## atomic carbon incorporated interstitially just below the (100)-oriented Mo surface, 1.3 C atoms/nm², most stable site 2.15 to 4.3 Å deep
BEEF-vdW on rescaled rev-vdW-DF2 geometries results
remark: the same calculation in rev-vdW-DF2 missed its lab check on pure metals
C absorption energy relative to CH₄(g) − 2 H₂(g) (negative if exothermic): 2.21 eV
energy difference ΔE with respect to C at the surface adsorption site: 2.31 eV

## β-ZrF4(100) with one added ZrF4 unit, reaction Zr(NMe2)2* + F* + Ga(NMe2)3(g) → Zr(NMe2)3* + GaF(NMe2)2(g) at the added Zr atom (originally bonded to 6 F), 1.54 nm² cell
rev-vdW-DF2//r2SCAN+rVV10 results
remark: not checked against measurements; a state may be metastable
reaction energy of the ligand's uptake: -0.25 eV